{"formula": "AlGa5PN5", "sg": "No. 156", "xc": "DFT-PBEsol", "formation energy [eV atom⁻¹]": -0.55}
{"formula": "VTe2", "sg": "No. 164", "xc": "DFT-HSE06", "remark": "doubtful: it includes the strain energy of another functional's geometry", "formation energy [eV atom⁻¹]": -0.55}
{"formula": "AlBeSiPN2", "sg": "No. 9", "xc": "r2SCAN+D3(BJ)", "remark": "doubtful: it includes the strain energy of another functional's geometry", "formation energy [eV atom⁻¹]": -0.95}
{"formula": "MgCaSrAs2", "sg": "No. 36", "xc": "DFT-r2SCAN", "formation energy [eV atom⁻¹]": -1.30}